Simulation summary

* LiGaOS (Pmc21): r2SCAN formation energy -1.67 eV per atom
* TiIr4Al3 (I4/mmm), iridium-193 Mössbauer spectra: r2SCAN isomer shift against Ir metal (Ir) 0.03 mm/s
* TaHS2 (R3m): r²SCAN+rVV10 electron mass (in the ab plane) 0.67 m_e, electron mass (along c) 0.80 m_e
* Cr4Mn2Ga3N3 (C2/c): r2SCAN plasma frequency 2.58 eV, rms Fermi velocity 3.64 ×10⁵ m/s, resistivity times mean free path 29.2 ×10⁻¹⁶ Ω m², lowest plasma frequency 0.44 eV, highest plasma frequency 3.20 eV, resistivity times mean free path along best axis 19.5 ×10⁻¹⁶ Ω m²
* Mn3Pd12Cu (P4/mmm): r2SCAN electrons per atom (filled shells, Mn 3d) 5.4, band centre from the Fermi level (filled shells, Mn 3d) -2.92 eV, electrons per atom (filled shells, Pd 4d) 9.4, band centre from the Fermi level (filled shells, Pd 4d) -2.69 eV, electrons per atom (filled shells, Cu 3d) 9.8, band centre from the Fermi level (filled shells, Cu 3d) -2.10 eV
* SrPt3As (I4mm): r2SCAN absorption of a small sphere in water (400 to 700 nm) 17 μm²/μm³, absorption of a small sphere in water (700 to 1350 nm) 5.3 μm²/μm³
* VO2F (Cc): r2SCAN electrons per atom (filled shells, V 3d) 2.8, band centre from the valence band top (filled shells, V 3d) -3.42 eV, electrons per atom (filled shells, O 2p) 4.6, band centre from the valence band top (filled shells, O 2p) -2.31 eV, electrons per atom (filled shells, F 2p) 5.6, band centre from the valence band top (filled shells, F 2p) -3.38 eV
* NaCuCd2F8 (Cmmm): r²SCAN shifted to the HSE06 gap refractive index at 589 nm (along a) 1.68, refractive index at 589 nm (along b) 1.70, refractive index at 589 nm (along c) 1.67
* YAlGeO5 (C2/c): r2SCAN mean Bader charge (Y) 2.29 e, mean Bader charge (Al) 2.60 e, mean Bader charge (Ge) 2.44 e, mean Bader charge (O) -1.47 e
* Y8CoZn2 (C2/m): r2SCAN formation energy -0.13 eV per atom
* Nb2VGe2 (P4/mbm): r2SCAN mean interband ε2 from 800 to 2500 nm 45
* Rb2MgBr4 (I4/mmm): r²SCAN+rVV10 energy above hull 8 meV/atom, cohesive energy 3.23 eV/atom, density 3.66 g/cm³